Calculated properties

Task: estimate the r2SCAN result for a neutral Ge vacancy (site 2 of 2) in Ge3Si5 (Amm2) (32-atom cell).
Answer: mean outward shift of the defect site's first shell of neighbours -0.622 Å and largest shift of a host atom 2.206 Å

Task: estimate the r2SCAN+D3(BJ) result for a neutral Mo vacancy (site 1 of 2) in Mo3SnS8 (P-6m2) (36-atom cell).
Answer: mean outward shift of the defect site's first shell of neighbours 0.057 Å and largest shift of a host atom 0.331 Å

Task: estimate the r2SCAN result for a neutral W-on-Mo antisite (site 3 of 3) in W3Mo5N8 (Cm) (32-atom cell).
Answer: mean outward shift of the defect site's first shell of neighbours -0.015 Å and largest shift of a host atom 0.021 Å

Task: estimate the PBE result for a neutral gallium vacancy defect (Vac_Ga) in InGaO₃ (#148) (40 atoms per supercell).
Answer: mean outward shift of the defect site's first shell of neighbours 0.220 Å and largest shift of a host atom 0.307 Å